First-principles data

Calculations on HfSi4C3Ge2 [I-4m2, No. 119] (ε = -3% along [001], all other strain components zero) with PBEsol (remark: doubtful) yield a strain energy per atom of 9.829 meV per atom.

With SCAN, we obtain for SiO2 [P6222] (+2% biaxial strain in the (10-10) plane, other dimensions held) an effective mass of electrons of 0.52 m_e. Measurements on SiO2 (amorphous) find an electron mass of 0.5 m_e (film, tunnelling effective mass, thermally grown thin oxide, Fowler-Nordheim tunnelling).

Calculations on Ho2VS5 [Pbam] with PBE yield an average volume per atom of 19.3 Å3/atom.

With PBEsol, we obtain for L21-TiNi2Al a softest optical mode frequency at q = 0 (negative if unstable) of 117.6 cm^-1.

With MACE-MPA-0 (machine-learned potential), we obtain for SrLa3As3S [P-6m2, No. 187] an average volume per atom of 33.7 Å3/atom.

With r2SCAN, we obtain for NbZr2TiO8 [C2/m, No. 12] a max. atomic spin moment ms of 0.486 μ_B.

Calculations on ordered In0.2Al0.8P [R3m, No. 160] (uniaxial strain ε = -0.5% along [0001]) with PBEsol yield an effective mass of electrons of 0.33 m_e.

With PBE+D3(BJ), we obtain for WMoS4 [P-6m2] (remark: without LO-TO splitting) a highest-frequency Γ mode without LO–TO splitting of 468 cm^-1.